Calculated properties

Co3Al5 in Cmmm by DFT (PBEsol) -> ρ_calc 5.312 g/cm3, average distance from each atom to its closest neighbor 2.471 angstrom, lattice constant a 6.059 angstrom, b 8.072 angstrom, c-axis length 3.985 angstrom, average nearest-neighbor distance at the 12-coordinate Co site 2.620 angstrom
W2Nb2C3 in C2/m by DFT (r2SCAN) -> ρ_calc 11.70 g/cm3, average distance from each atom to its closest neighbor 2.146 angstrom, lattice constant a 10.15 angstrom, b 3.095 angstrom, c-axis length 5.387 angstrom, lattice parameter β (conventional cell) 98.48 deg
Pu2Fe in P-62m by DFT (PBEsol) (remark: doubtful) -> ρ_calc 15.65 g/cm3, average distance from each atom to its closest neighbor 2.762 angstrom, lattice constant a 7.350 angstrom, c-axis length 3.700 angstrom
SrCa3Ni4 in P3m1 by DFT (r2SCAN) -> ρ_calc 3.580 g/cm3, average distance from each atom to its closest neighbor 2.639 angstrom, lattice constant a 3.975 angstrom, c-axis length 15.00 angstrom, average nearest-neighbor distance at the 3-coordinate Ni site 2.295 angstrom